Simulation summary

| Formula | Symmetry | Case | Functional | Remark | Result |
|---|---|---|---|---|---|
| BaY2Se3 | P-3m1 | P3m1 order with 17% unlike pairs | r2SCAN meta-GGA | - | formation energy -2.11 eV atom⁻¹ |
| monoclinic Pb3S2Te | C2/c | - | GGA-PBEsol | - | volume per atom 28.2 A^3/atom |
| monoclinic In2Ga4Te3S3 | Cm | - | HSE06+D3(BJ) | - | computed lowest direct bandgap 1.877 eV |
| Pd3Cu3Au2 | Cmmm | +2% biaxial strain in the (001) plane, other dimensions held | r2SCAN meta-GGA | doubtful | elastic strain energy 11.55 meV per atom |
| Cd2HgS2Te | I-4m2 | - | DFT-LDA | doubtful: it includes the strain energy of another functional's geometry | formation energy -0.41 eV atom⁻¹ |
| cubic TaGaF3 | Pm-3m | - | MS1 | doubtful: a missing or small moment may come from starting with too little spin, or none | computed bandgap 0.00 eV |
| monoclinic BaSrNH | Cm | - | r2SCAN meta-GGA | - | a-axis lattice constant 6.646 Å; lattice constant b 11.42 Å; cell parameter along the c axis 6.721 Å; density 4.686 g/cc; mean NN distance 2.641 Å; conventional unit-cell parameter β 90.83 ° |
| trigonal PbMnZnF6 | P312 | - | mBEEF | - | magnetic moment per atom 0.56 Bohr magnetons per atom |
| orthorhombic ordered Hf0.25Ti0.75Si | Pmmm | uniaxial strain ∥ [100]: -3%, transverse dimensions constant | vdW-DF-cx | doubtful: the differences between the cells may be largely numerical noise or rounding | density of states within about 0.2 eV of the Fermi energy 0.568 states/eV per atom |
| tetragonal Al4SnSb2Se | I-42m | same cell size and shape as Ga4SnSb2Se | HSE12s | - | computed lowest direct bandgap 1.532 eV; hole conductivity effective mass (directional harmonic mean) 0.303 m_0 |
| triclinic C12H4P2Se2 | P-1 | at 4 GPa | r2SCAN+D3(BJ) | - | volume per atom 11.8 A^3/atom |
| trigonal Li2Ti7Nb6O30 | P3 | - | HSE06 hybrid DFT | - | a-axis lattice constant 5.123 Å; cell parameter along the c axis 23.28 Å; density 4.351 g/cc; mean NN distance 1.869 Å; minimum distance from Li to its nearest neighbors 1.927 Å; maximum first-shell bond length around lithium 2.042 Å |
| D019 Ni3In | - | ε_biax = +3% in the (0001) plane | CHGNet 0.3.0 (machine-learned potential) | - | volume per atom 13.3 A^3/atom |
| orthorhombic Cs3AuGe4 | Pmmn | ε_biax = +2.4% in the (001) plane | PBEsol+D3 | - | computed lowest direct bandgap 0.994 eV |
| monoclinic TiMo2S6 | Cm | +2% equibiaxial strain in (100), other strain components zero | DFT-LDA | - | density of states within about 0.2 eV of the Fermi energy 0.412 states/eV per atom |
| cubic Ca2ZrPdO6 | Fm-3m | - | GGA-PBEsol | - | lowest optical-branch frequency at the BZ center (negative for an imaginary mode) -218.8 cm-1; average ε∞ 6.162; directionally averaged long-wavelength refractive index 2.482; birefringence n∥ − n⊥ relative to the optic axis 0.000 |